Relaxed structures from a DFT study of one impact of a neutral 25 eV Ar atom on bare Al(111); incident along the normal, aimed at a point 0.1 Å from the highest Al atom, on a line that passes 0.10 Å from Al at the top and 1.54 Å from Al 2.5 Å below the top

They can include metastable forms, forms that only their symmetry keeps from distorting, and reference structures, such as a clean host or a free molecule. Many lattices were held, and may come from another functional. Learned potentials proposed many of the starting structures, and made any amorphous part.

A slab (140 Al atoms), relaxed in r2SCAN with the first 28 atoms held:
140
Lattice="-14.6545 -2.8203 0 -4.8848 -14.1013 0 0 0 23.3" pbc="T T F"
Al -18.725 -15.511 2
Al -13.84 -15.511 2
Al -16.283 -14.101 2
Al -11.398 -14.101 2
Al -6.513 -14.101 2
Al -13.84 -12.691 2
Al -8.956 -12.691 2
Al -16.283 -11.281 2
Al -11.398 -11.281 2
Al -6.513 -11.281 2
Al -13.84 -9.871 2
Al -8.956 -9.871 2
Al -4.071 -9.871 2
Al -16.283 -8.461 2
Al -11.398 -8.461 2
Al -6.513 -8.461 2
Al -13.84 -7.051 2
Al -8.956 -7.051 2
Al -4.071 -7.051 2
Al -11.398 -5.64 2
Al -6.513 -5.641 2
Al -13.84 -4.23 2
Al -8.956 -4.23 2
Al -4.071 -4.23 2
Al -11.398 -2.82 2
Al -6.513 -2.82 2
Al -1.628 -2.82 2
Al -4.071 -1.41 2
Al -15.473 -15.517 4.494
Al -17.914 -14.106 4.494
Al -13.03 -14.107 4.494
Al -8.146 -14.107 4.494
Al -15.472 -12.697 4.494
Al -10.587 -12.696 4.494
Al -5.703 -12.696 4.494
Al -13.03 -11.286 4.493
Al -8.144 -11.287 4.494
Al -15.472 -9.876 4.494
Al -10.587 -9.876 4.494
Al -5.702 -9.876 4.493
Al -13.03 -8.466 4.494
Al -8.145 -8.466 4.494
Al -3.26 -8.466 4.494
Al -15.472 -7.055 4.494
Al -10.588 -7.056 4.494
Al -5.703 -7.056 4.494
Al -13.029 -5.646 4.494
Al -8.145 -5.645 4.494
Al -3.26 -5.646 4.494
Al -10.587 -4.236 4.492
Al -5.702 -4.236 4.494
Al -13.03 -2.825 4.494
Al -8.144 -2.825 4.494
Al -3.26 -2.825 4.493
Al -5.703 -1.415 4.494
Al -0.817 -1.415 4.494
Al -17.097 -15.514 6.75
Al -14.655 -14.102 6.75
Al -9.77 -14.104 6.75
Al -17.098 -12.692 6.75
Al -12.212 -12.693 6.751
Al -7.327 -12.692 6.75
Al -14.655 -11.283 6.75
Al -9.771 -11.282 6.75
Al -4.885 -11.282 6.751
Al -12.212 -9.872 6.751
Al -7.328 -9.873 6.75
Al -14.655 -8.463 6.75
Al -9.77 -8.462 6.75
Al -4.885 -8.462 6.751
Al -12.212 -7.052 6.75
Al -7.327 -7.053 6.75
Al -2.443 -7.052 6.75
Al -14.656 -5.642 6.75
Al -9.769 -5.642 6.751
Al -4.885 -5.641 6.75
Al -12.213 -4.232 6.75
Al -7.328 -4.232 6.75
Al -2.442 -4.232 6.751
Al -9.77 -2.821 6.751
Al -4.886 -2.822 6.75
Al -7.328 -1.411 6.75
Al -2.443 -1.411 6.751
Al 0 -0.001 6.75
Al -18.725 -15.512 8.988
Al -13.84 -15.51 8.988
Al -16.284 -14.102 8.988
Al -11.398 -14.102 8.988
Al -6.513 -14.1 8.988
Al -13.841 -12.691 8.989
Al -8.956 -12.691 8.988
Al -16.285 -11.281 8.988
Al -11.399 -11.281 8.989
Al -6.514 -11.281 8.989
Al -13.841 -9.871 8.989
Al -8.957 -9.871 8.988
Al -4.072 -9.871 8.989
Al -16.283 -8.461 8.988
Al -11.398 -8.46 8.988
Al -6.514 -8.461 8.989
Al -13.841 -7.051 8.988
Al -8.955 -7.051 8.988
Al -4.071 -7.049 8.988
Al -11.399 -5.64 8.989
Al -6.514 -5.641 8.988
Al -13.842 -4.231 8.988
Al -8.957 -4.23 8.989
Al -4.072 -4.23 8.989
Al -11.398 -2.821 8.989
Al -6.515 -2.82 8.988
Al -1.629 -2.82 8.989
Al -4.071 -1.411 8.989
Al -15.471 -15.515 11.467
Al -17.913 -14.105 11.467
Al -13.028 -14.105 11.466
Al -8.144 -14.105 11.467
Al -15.471 -12.695 11.467
Al -10.586 -12.695 11.467
Al -5.701 -12.694 11.466
Al -13.029 -11.285 11.467
Al -8.144 -11.285 11.467
Al -15.471 -9.875 11.466
Al -10.586 -9.875 11.466
Al -5.701 -9.875 11.467
Al -13.029 -8.464 11.467
Al -8.144 -8.465 11.466
Al -3.259 -8.465 11.466
Al -15.471 -7.054 11.467
Al -10.586 -7.054 11.466
Al -5.701 -7.054 11.467
Al -13.029 -5.645 11.467
Al -8.144 -5.644 11.467
Al -3.259 -5.644 11.466
Al -10.586 -4.234 11.467
Al -5.702 -4.235 11.467
Al -13.028 -2.824 11.466
Al -8.144 -2.824 11.466
Al -3.259 -2.824 11.467
Al -5.701 -1.414 11.466
Al -0.817 -1.414 11.466

A slab after an impact (140 Al atoms), relaxed in r2SCAN with the first 28 atoms held:
140
Lattice="-14.6545 -2.8203 0 -4.8848 -14.1013 0 0 0 23.3" pbc="T T F"
Al -18.725 -15.511 2
Al -13.84 -15.511 2
Al -16.283 -14.101 2
Al -11.398 -14.101 2
Al -6.513 -14.101 2
Al -13.84 -12.691 2
Al -8.956 -12.691 2
Al -16.283 -11.281 2
Al -11.398 -11.281 2
Al -6.513 -11.281 2
Al -13.84 -9.871 2
Al -8.956 -9.871 2
Al -4.071 -9.871 2
Al -16.283 -8.461 2
Al -11.398 -8.461 2
Al -6.513 -8.461 2
Al -13.84 -7.051 2
Al -8.956 -7.051 2
Al -4.071 -7.051 2
Al -11.398 -5.64 2
Al -6.513 -5.641 2
Al -13.84 -4.23 2
Al -8.956 -4.23 2
Al -4.071 -4.23 2
Al -11.398 -2.82 2
Al -6.513 -2.82 2
Al -1.628 -2.82 2
Al -4.071 -1.41 2
Al -17.899 -14.092 4.41
Al -8.162 -14.13 4.395
Al -5.707 -12.69 4.414
Al -8.162 -11.263 4.41
Al -5.711 -9.86 4.419
Al -3.264 -8.451 4.446
Al -10.576 -7.065 4.448
Al -3.239 -5.633 4.445
Al -13.026 -2.811 4.444
Al -0.801 -1.401 4.442
Al -15.48 -15.509 4.461
Al -13.036 -14.087 4.457
Al -15.482 -12.681 4.474
Al -10.599 -12.701 4.455
Al -13.044 -11.29 4.473
Al -15.456 -9.852 4.46
Al -10.578 -9.896 4.471
Al -13.004 -8.473 4.461
Al -8.135 -8.472 4.463
Al -5.679 -7.063 4.455
Al -15.435 -7.032 4.461
Al -13.003 -5.637 4.454
Al -8.139 -5.648 4.459
Al -10.593 -4.239 4.453
Al -5.668 -4.222 4.466
Al -8.14 -2.796 4.473
Al -3.237 -2.811 4.461
Al -5.697 -1.388 4.462
Al -7.437 -12.713 6.538
Al -4.83 -11.214 6.57
Al -17.097 -15.516 6.705
Al -12.217 -15.498 6.731
Al -14.665 -14.096 6.719
Al -9.775 -14.099 6.73
Al -17.105 -12.697 6.721
Al -12.217 -12.684 6.727
Al -14.675 -11.282 6.719
Al -9.751 -11.284 6.721
Al -17.085 -9.852 6.718
Al -12.197 -9.893 6.726
Al -7.306 -9.876 6.691
Al -9.767 -8.458 6.713
Al -14.628 -8.445 6.711
Al -4.878 -8.442 6.719
Al -12.197 -7.072 6.721
Al -7.319 -7.039 6.713
Al -14.648 -5.625 6.707
Al -9.754 -5.645 6.722
Al -4.868 -5.624 6.726
Al -12.203 -4.233 6.716
Al -7.305 -4.227 6.703
Al -2.425 -4.23 6.702
Al -14.644 -2.821 6.671
Al -9.765 -2.814 6.724
Al -4.867 -2.815 6.718
Al -2.438 -1.407 6.691
Al -5.944 -12.422 8.608
Al -13.809 -15.525 9.013
Al -16.256 -14.099 9.026
Al -11.398 -14.098 9.031
Al -13.87 -12.696 9.011
Al -16.3 -11.262 8.998
Al -11.409 -11.3 9.014
Al -13.84 -9.879 9.005
Al -8.971 -9.811 9.026
Al -11.375 -8.475 9.012
Al -16.261 -8.442 9.004
Al -6.518 -8.367 9.002
Al -13.798 -7.066 8.997
Al -8.926 -7 9.019
Al -4.051 -7.029 9.027
Al -11.358 -5.661 9.017
Al -6.507 -5.618 9.015
Al -8.924 -4.215 9.019
Al -4.083 -4.226 9.004
Al -1.608 -2.869 8.982
Al -11.324 -2.848 9.005
Al -6.49 -2.814 9.015
Al -4.072 -1.441 9.04
Al -4.145 -9.966 9.064
Al -13.82 -4.251 9.054
Al -8.767 -12.652 9.174
Al -18.379 -15.605 9.951
Al -1.706 -0.4 10.165
Al -6.733 -10.732 10.437
Al -10.492 -7.068 11.441
Al -3.22 -5.541 11.423
Al -13.086 -14.151 11.458
Al -15.455 -12.694 11.525
Al -10.751 -12.691 11.459
Al -13.077 -11.291 11.501
Al -15.44 -9.808 11.516
Al -10.636 -9.848 11.524
Al -12.981 -8.465 11.514
Al -3.129 -8.334 11.467
Al -15.423 -7.042 11.514
Al -5.646 -6.988 11.52
Al -12.924 -5.735 11.485
Al -8.099 -5.645 11.528
Al -10.539 -4.247 11.501
Al -5.658 -4.197 11.543
Al -5.733 -1.412 11.509
Al -15.516 -15.546 11.578
Al -8.136 -2.832 11.56
Al -3.202 -2.703 11.598
Al -8.047 -8.527 11.688
Al -17.801 -13.951 12.043
Al -8.414 -14.019 12.089
Al -12.925 -3.006 12.106
Al -8.546 -11.32 12.279
Al -0.607 -1.635 12.269
Al -5.377 -9.554 12.358
